With optB88-vdW, we obtain for Hf₂Se₇TeZr₂ in #8 (remark: doubtful: it includes the strain energy of another functional's geometry) an energy of formation of -1.38 eV per atom.
Calculations on Mo₂Se₄Te₂Zr in #156 with HSE06 hybrid DFT yield a computed band gap of 0.00 eV.
With HSE06 hybrid DFT, we obtain for Al₅NbTi₆ in #65 a volume of 16.2 Å³ per atom.
Calculations on CoGaRuTa in #216 with r2SCAN meta-GGA yield a net moment of 0.25 μB per atom.
With r2SCAN meta-GGA, we obtain for KMgRbSnTe₄ in #93 a mean electron mass of 0.32 electron masses.
Calculations on ZrPd2In in P4/mmm with r2SCAN meta-GGA yield a volume of 18.4 Å³ per atom.
With r2SCAN meta-GGA, we obtain for Ge₂Hf₃ in #127 (ε_biax = -3.6% in the (001) plane) a lattice constant a of 6.859 Å, a lattice constant c of 3.813 Å, a density of 12.60 g/cm³, a mean distance to the nearest neighbour of 2.627 Å, a shortest distance from Ge to its first shell of neighbours of 2.513 Å and a longest distance from Ge to its first shell of neighbours of 2.828 Å. Experimentally, unstrained Ge2Hf3 (U3Si2 type, P4/mbm) has a = 7.06, c = 3.72 Å.
Calculations on Li2SrGeS3Se in Cm with r2SCAN meta-GGA yield a hole mass (harmonic mean over directions) of 0.809 m_e.
With HSE06+D3(BJ), we obtain for C₆H₂₀Cl₂N₂O₁₀ in #15 (at 3 gigapascals) a computed smallest direct gap of 8.013 eV.
Calculations on Ba₂HfSSeTe₂ in #71 (ε_biax = -0.8% in the (010) plane) with DFT (PBEsol) yield an energy relative to the unstrained cell of 1.658 meV/atom and a mean in-plane stress, positive in tension of -0.934 GPa.
With DFT (PBEsol), we obtain for HgMg₃Se₃Te in #156 a bulk modulus of 44 GPa.
With PET-OMAD-S+D3(BJ) (machine-learned potential), we obtain for Cd₆S₂SeTe₃ in #8 an energy of formation of -0.41 eV per atom.